Simulation summary

We ran DFT-PBEsol on YH3 (space group Pm-3m) and found that its bulk modulus K is 36 GPa. Experiment gives YH3 (hexagonal (hcp metal sublattice), P-3c1) a bulk modulus of 71.9 GPa (pressure derivative 5.0, equation of state fit).